Compound  Case  Functional  Remark  ¹³C Fermi contact term a [MHz]  Dipolar part of the ¹³C hyperfine interaction, (A∥ − A_iso)/2 [MHz]
4H-SiC  complex formed by an oxygen interstitial defect and a hydrogen interstitial defect, 4H polytype, charge 0, spin 1/2, about C1 symmetry, nucleus: C with 4 Si at 1.83 to 1.87 Å, 1.83 Å from the atom with the most spin  r2SCAN on HSE06 geometries  this charge is never the stable one; in a test radical the isotropic part was over 25% off the all-electron value  37.4  0.67